Calculated properties

Within r2SCAN, Ba2BrO3Y (#129) is found to have an atomic volume of 21 A^3/atom.

Within r2SCAN, BaMg4Sn8 (#139) is found to have an atomic volume of 27 A^3/atom.

Within r2SCAN+rVV10, As2CsPa (#166) is found to have an atomic volume of 33 A^3/atom.

CuHfZr4 (#123) was studied in r2SCAN, where its atomic volume equals 21 A^3/atom.